1. gamma-indium(II) selenide in R3m: WC (remark: doubtful: it includes the strain energy of another functional's geometry) energy relative to the P-6m2 structure -0.55 meV/atom
2. SiC in P-6m2, started as WC type: PBE (remark: doubtful: it includes the strain energy of another functional's geometry) energy relative to the P-6m2 structure 798.0 meV/atom